Computed values

WSi2 in Fm-3m by GGA-PBE (remark: doubtful: it includes the strain energy of another functional's geometry) => ΔE (vs. P6222 phase) 817.8 meV per atom
rhombohedral carbon in #166, +0.5% uniaxial strain along [11-20] by GFN1-xTB (tight binding) (remark: without LO-TO splitting) => top zone-centre optical mode 1506 cm⁻¹ [expt.: unstrained C (diamond, Fd-3m): highest zone-centre phonon = 1332 cm⁻¹ (single crystal, T2g, Raman)]
hexagonal silicon(IV) oxide in #180, +2.4% biaxial strain in the (0001) plane, other dimensions held by GGA-PBE => mean NN distance 1.642 angstrom, shortest O–neighbor distance in the first coordination shell 1.642 angstrom, first-shell O bond distance (max.) 1.642 angstrom
monoclinic La₂LuAlO₆ in #12, -2.4% uniaxial strain along [010] by optB88-vdW => harmonic average of the effective mass of holes over crystal directions 1.313 m_e
trigonal SiGe in #156, +3% biaxial strain in the (0001) plane by Tersoff (force field) => average volume per atom 22.3 A^3/atom
rock salt zinc monoxide by GGA-PBEsol => polycrystalline shear modulus in the Voigt-Reuss-Hill approximation 69.87 GPa, modulus of elasticity (Hill average) 186.7 GPa, elastic stiffness coefficient c44 84.48 GPa [expt.: ZnO (hexagonal, P63mc): shear modulus = 45 GPa (polycrystal, 293 K); ZnO (wurtzite, P63mc): Young's modulus = 124 GPa (Voigt average from measured single-crystal stiffnesses)]
Rb2KFeF6 in Fm-3m by GGA-PBE (remark: doubtful) => harmonic average of the effective mass of holes over crystal directions 3.141 m_e
hexagonal VNi₄Ga in #186 by GGA-PBE => lattice parameter a 4.686 angstrom, c-axis length 7.579 angstrom